Simulation summary

[HSE06+D3] Cu2CdGeTe2Se2 (space group C2): calculated band-gap energy = 0.95 eV
[DFT (r2SCAN)] Sc4Ga4Ti8TaNb3Sb4O48 (space group Cm): calculated band-gap energy = 2.71 eV